Computed values

LAK on r2SCAN geometries predicts that an O atom (bonded to 1 In, 1 Ga and 2 Zn; 3.75 Å from the defect) at an O vacancy (charge 0; the missing O was bonded to 3 In and 1 Ga; nearest metals In at 1.9 Å, In at 2.0 Å, In at 2.5 Å, Ga at 2.5 Å and Ga at 2.9 Å) in amorphous InGaZnO4 (remark: such values missed their lab check; a learned potential made the glass) has a ¹⁷O quadrupolar coupling constant C_Q of 2.89 MHz.